First-principles data

According to HSE06+D3, C3BrN (P21/m) (at 3 GPa) has a calculated smallest valence-to-conduction band gap at the same k-point of 4.453 eV.